Computed values

- Ne + Y system (two neutral atoms in free space), zero of energy at infinitely separated atoms, lowest electronic state obtained: scalar-relativistic PBE0 (remark: not checked against measurements) interaction energy at a separation of 3 Å 0.094 eV, interaction energy at a separation of 3.25 Å 0.049 eV
- hydroxylated rutile SnO2(110) with 4.7 terminal OH and 4.7 bridging OH per nm², with AsH3 adsorbed, molecularly adsorbed at 0.78 per nm²: rev-vdW-DF2//r²SCAN+rVV10 (remark: not checked against measurements; depends on the slab's thickness) E_ads (negative for stable adsorption) -0.23 eV
- electron-induced loss of a singly charged fluorine cation from gas-phase SOF2 leaving neutral SOF and 2 free electrons: r²SCAN-D4//ωB97X-D3(BJ) (remark: not checked against measurements) E_th (thermochemical, 0 K) 21.49 eV
- amorphous InGaZnO4 with 6.9 OH per nm², Cl atom (in Cl3Si; bonded to Si; one of 3 alike) of reacted SiCl4 (split into Cl3Si (on O) and Cl (on Ga)), coverage 0.86 per nm²: HSE06 ΔSCF on r²SCAN+rVV10 geometries (remark: not checked against measurements; one small patch, and a learned potential made the glass; the surface is metastable, as it has a lower form; other products may be lower) Cl 2p3/2 binding energy shift relative to Cl bonded to Si in gas-phase SiCl4 -1.44 eV
- Sn_W defect in a free-standing 2H-WS2 monolayer: rev-vdW-DF2 (remark: such values missed their lab check) trap level E_t − E_v (1+/0) 0.05 eV, trap depth E_c − E_t (1+/0) 1.82 eV, CTL (+1/0) w.r.t. vacuum -5.88 eV, trap level E_t − E_v (0/1-) 0.95 eV, trap depth E_c − E_t (0/1-) 0.91 eV, CTL (0/-1) w.r.t. vacuum -4.98 eV
- amorphous In-Ga-Zn-O (In:Ga:Zn = 2:1:3), O atom (bonded to 3 In and 1 Zn at 1.94 to 2.38 Å), quenched structure 2, no defects: r²SCAN (remark: such values missed their lab check; a learned potential made the glass) ¹⁷O NMR quadrupolar coupling parameter C_Q 4.55 MHz, quadrupole asymmetry parameter η 0.69
- gas-phase dissociative electron attachment e⁻ + LaCl2(OiPr) → LaCl2⁻ + OiPr: r²SCAN-D4//ωB97X-D3(BJ) (remark: not checked against measurements) E_th (thermochemical, 0 K) 3.63 eV
- Ta(CH3)3(NH3)Cl2* → Ta(CH3)3Cl2* + NH3* on the N-terminated ε-TaN(10-11) surface: harmonic transition-state theory on r²SCAN+rVV10//rev-vdW-DF2 (remark: the same calculation in rev-vdW-DF2 missed its lab check on barriers; the barrier may be far too high, as the path may not begin at the reactant's lowest pose) lg(k_fwd/s⁻¹) at 200 °C 4.0, lg(k_fwd/s⁻¹) at 300 °C 5.8, lg(k_fwd/s⁻¹) at 400 °C 7.0, lg(k_rev/s⁻¹) at 300 °C, site-normalised, unit coverages -5.9
- H-terminated Si0.5Ge0.5(100)-(2×1) (one H per dimer atom), O atom (in CH3O2; bonded to C, and to Si of the surface) of reacted HCOOH (turned into CH3O2 (with H from the slab, on Si)), at a coverage of 0.82/nm²: r²SCAN ΔSCF on r²SCAN+rVV10 geometries (remark: one random arrangement of the alloy; other products may be lower) O 1s BE (vs. E_vac of the adsorbate-free surface, one-point calibration to experiment) 536.33 eV
- the gas-phase reaction HfCl4 + SiH3NHSiH3 → Hf(N(SiH3)2)Cl3 + HCl, second reactant: a molecular model of an imide bridge; surface modeled: silicon nitride: transition-state theory with Eckart tunneling on PBE0-D3(BJ)//ωB97X-D3(BJ) (remark: not checked against measurements; another of the model's groups binds in the highest saddle, which may lie too low) decadic logarithm of the reaction rate constant in cm³ per molecule per second at 100 °C in the high-pressure limit -23.2, decadic logarithm of the reaction rate constant in cm³ per molecule per second at 200 °C in the high-pressure limit -21.5, decadic logarithm of the reaction rate constant in cm³ per molecule per second at 300 °C in the high-pressure limit -20.3, decadic logarithm of the reaction rate constant in cm³ per molecule per second at 400 °C in the high-pressure limit -19.4
- gaseous MoCl5(NCO), name: pentachloro(isocyanato)molybdenum: ωB97X-D3(BJ) maximum Cl–Mo–N valence angle 170 degrees
- Fe + Co system (two neutral atoms in free space), zero of energy at infinitely separated atoms, lowest electronic state obtained: scalar-relativistic ωB97M-V (remark: not checked against measurements) interaction energy at a separation of 0.25 Å 7588.9 eV, interaction energy at a separation of 0.3 Å 4892.3 eV, interaction energy at a separation of 0.35 Å 3327.6 eV, interaction energy at a separation of 0.4 Å 2359.9 eV, interaction energy at a separation of 0.45 Å 1628.6 eV, interaction energy at a separation of 0.5 Å 1131.8 eV
- amorphous Ga-Zn mixed oxide with a molar Ga-to-Zn ratio of 1:2, Zn atom (neighbours O at 1.85, 1.87 and 1.99 Å; nearest metal Zn at 3.08 Å; 4.14 Å from the defect) at an O vacancy (charge +1; the missing O was bonded to 4 Zn; nearest metals Zn at 1.8 Å, Zn at 2.2 Å, Zn at 2.2 Å, Zn at 2.5 Å and Zn at 3.3 Å): r²SCAN (remark: not checked against measurements; a learned potential made the glass; it may ionize in a larger cell; the isotropic part lacks core polarization; this form is never the stable one in HSE06) ⁶⁷Zn Fermi contact coupling constant 22.2 MHz, smallest-magnitude ⁶⁷Zn A-tensor principal component 21.6 MHz, ⁶⁷Zn HFC tensor principal value of intermediate magnitude 22.1 MHz, zinc-67 principal hyperfine parameter A of largest magnitude 22.9 MHz
- TiGeSb (P4/nmm), r2SCAN structure: LAK + Boltzmann transport with a constant mean free path (remark: the same calculation in r2SCAN missed its lab check; so anisotropic that a polycrystal's value can lie far from the mean) Hall carrier concentration n_H at 295 K (from the magnitude of the mean R_H) 1.85 ×10²² cm⁻³, Hall mobility μ_H at 295 K per nanometer of mean free path 2.00 cm²/Vs
- Xe + Os system (two neutral atoms in free space), zero of energy at infinitely separated atoms, lowest electronic state obtained: scalar-relativistic MP2 (remark: not checked against measurements) interaction energy at a separation of 0.5 Å 4358.4 eV, interaction energy at a separation of 0.6 Å 2428.9 eV, interaction energy at a separation of 0.7 Å 1405.0 eV, interaction energy at a separation of 0.8 Å 837.1 eV, interaction energy at a separation of 0.9 Å 520.6 eV, interaction energy at a separation of 1 Å 332.5 eV
- MgOs3B4 (Cmcm), r2SCAN structure, axes a < c < b: HSE06 + Boltzmann transport with a constant mean free path (remark: the same calculation in r2SCAN missed its lab check; so anisotropic that a polycrystal's value can lie far from the mean) ordinary R_H at 295 K (H ∥ a, low-field limit, negative if electron-like) -2.37 ×10⁻¹⁰ m³/C, ordinary R_H (B ∥ b, B → 0, 295 K) 2.00 ×10⁻¹⁰ m³/C, initial slope dρ_H/dB of the ordinary Hall resistivity at 295 K for B ∥ c (negative if electron-like) -0.253 ×10⁻¹⁰ m³/C, ordinary R_H at 295 K (low-field limit, directional average, negative if electron-like) -0.209 ×10⁻¹⁰ m³/C